Calculated properties

We ran HSE06 on r²SCAN geometries on an In atom (bonded to 5 O at 2.02 to 2.24 Å) in amorphous InGaZnO₄ with a low mass density of 5.24 g cm⁻³ (defect-free, melt-quenched sample 3) (remark: such values missed their lab check, which had only other elements; a learned potential made the glass) and found that its quadrupole coupling C_Q of ¹¹⁵In is -208 MHz.

We ran LAK on r²SCAN geometries on an In atom (bonded to 6 O; 3.74 Å from the defect) at interstitial H (charge -1; as a hydroxyl; nearest metals Ga at 2.5 Å, In at 2.6 Å, In at 2.7 Å, Ga at 2.8 Å and In at 3.1 Å) in amorphous In-Ga-Zn oxide (In:Ga:Zn = 4:1:1) (remark: such values missed their lab check, which had only other elements; a learned potential made the glass; metals trap two of the electrons, and in HSE06 such forms are almost never as stable as charge +1; includes a lasting rearrangement of the glass) and found that its quadrupole coupling C_Q of ¹¹⁵In is 151 MHz.